Calculated properties

Calculations on CdZn$_{2}$Se$_{3}$ (#156) (pressure: 1.5 GPa) with Stillinger-Weber (force field) yield a softest optical mode frequency at q = 0 (negative if unstable) of 60.16 cm-1.

With rev-vdW-DF2, we obtain for 1T-PtTe$_{2}$ (ε$_{biax}$ = -1.6% in the (0001) plane) a softest optical mode frequency at q = 0 (negative if unstable) of 110.6 cm-1.

Calculations on MgPbP$_{2}$ (#122) with LDA yield a softest optical mode frequency at q = 0 (negative if unstable) of 56.19 cm-1.

Calculations on TiRhCu (#15) with PET-OMat-S (machine-learned potential) yield a softest optical mode frequency at q = 0 (negative if unstable) of 64.22 cm-1.